Calculated properties

With PBEsol+DMFT, we obtain for Ag4TiTeS3 (space group Cm) a largest lasting moment of a d shell in the paramagnet of 0.037 μB and a largest instantaneous moment of a d shell of 1.522 μB.
With r2SCAN+SOC, we obtain for ZrTiAu2Al2 (space group C2/m) a volume of 17.3 Å³/atom.